Calculated properties

| Crystal | System | Method | Remark | Bader charge of Mo (ground state) [e] | Bader charge of Mo (with the core hole, counting its charge) [e] |
|---|---|---|---|---|---|
| adsorbate-free Mo (110) facet | surface Mo atom (bonded to 10 Mo, and to Sn of the adsorbate; level with the adsorbate-free surface's top heavy atom) beside reacted Sn(NMe2)4 (split into C4H12N2Sn (on Mo) and 2 × C2H6N (on Mo)), at a coverage of 0.89/nm² | r2SCAN on r2SCAN+rVV10 geometries | other products may be lower | -0.02 | -0.48 |